PBE0-D3(BJ) run on the gas-phase reaction Ga(acnac) → Ga + acnac, acnac: 4-methylamino-3-penten-2-onato finished: R(Ga-N_LG) in the reactant, LG = leaving group = 2.095 Å, R(Ga-O_LG) in the reactant, LG = leaving group = 1.982 Å, Wiberg-Mayer bond order to the leaving group (total) = 1.15, net Bader charge on the leaving group in the reactant = -0.67 e, unrelaxed electronic dissociation energy = 458 kJ/mol
PBE0-D3(BJ) run on gas-phase reaction GaCl3(NMe3) → GaCl3 + NMe3 finished: R(Ga-N_LG) in the reactant, LG = leaving group = 2.059 Å, Wiberg-Mayer bond order to the leaving group (total) = 0.45, relaxed force constant (1/compliance constant) of the scissile bond = 132 N/m, net Bader charge on the leaving group in the reactant = 0.17 e, unrelaxed electronic dissociation energy = 210 kJ/mol
PBE0-D3(BJ) run on gas-phase reaction GaMe3(NMe3) → GaMe3 + NMe3 finished: R(Ga-N_LG) in the reactant, LG = leaving group = 2.201 Å, Wiberg-Mayer bond order to the leaving group (total) = 0.37, relaxed force constant (1/compliance constant) of the scissile bond = 68 N/m, net Bader charge on the leaving group in the reactant = 0.10 e, unrelaxed electronic dissociation energy = 112 kJ/mol
PBE0-D3(BJ) run on gas-phase reaction GaH2(NCO) → GaH2 + NCO finished: R(Ga-N_LG) in the reactant, LG = leaving group = 1.834 Å, Wiberg-Mayer bond order to the leaving group (total) = 0.82, relaxed force constant (1/compliance constant) of the scissile bond = 289 N/m, net Bader charge on the leaving group in the reactant = -0.67 e, unrelaxed electronic dissociation energy = 457 kJ/mol